Computed values

Ga-Zn-O in the amorphous phase (Ga:Zn at. ratio 2:1), O atom (bonded to 3 Ga and 1 Zn; 3.51 Å from the defect) at interstitial H (charge +1; as a hydroxyl; nearest metals Ga at 2.4 Å, Zn at 2.5 Å, Ga at 2.6 Å, Ga at 3.0 Å and Ga at 3.1 Å)
functional: LAK on r2SCAN geometries
remark: such values missed their lab check; a learned potential made the glass
¹⁷O NMR quadrupolar coupling parameter C_Q: 2.06 MHz

In-Ga-O in the amorphous phase (In:Ga at. ratio 3:1), O atom (bonded to 2 In and 1 Ga; 3.48 Å from the defect) at an O vacancy holding one H (charge +1; as H on metal; the missing O was bonded to 4 In; nearest metals In at 2.0 Å, In at 2.2 Å, In at 2.4 Å, In at 2.6 Å and In at 3.3 Å)
functional: DFT-r2SCAN
remark: such values missed their lab check; a learned potential made the glass
¹⁷O NMR quadrupolar coupling parameter C_Q: 5.43 MHz
EFG asymmetry parameter η: 0.65

In-Ga-O in the amorphous phase (In:Ga at. ratio 2:1), O atom (bonded to 3 Ga; 3.38 Å from the defect) at interstitial H (charge -1; as a hydroxyl; nearest metals Ga at 2.4 Å, In at 2.7 Å, In at 2.8 Å, Ga at 2.8 Å and In at 3.0 Å)
functional: HSE06 on r2SCAN geometries
remark: such values missed their lab check; a learned potential made the glass; it may ionize in a larger cell; metals trap two of the electrons, and in HSE06 such forms are almost never as stable as charge +1
¹⁷O NMR quadrupolar coupling parameter C_Q: 5.54 MHz

In-Zn-O in the amorphous phase (In:Zn at. ratio 1:1), O atom (bonded to 1 In and 4 Zn at 2.04 to 2.21 Å), non-defective cell, melt-quench realization 5
functional: LAK on r2SCAN geometries
remark: such values missed their lab check; a learned potential made the glass
¹⁷O NMR quadrupolar coupling parameter C_Q: 1.22 MHz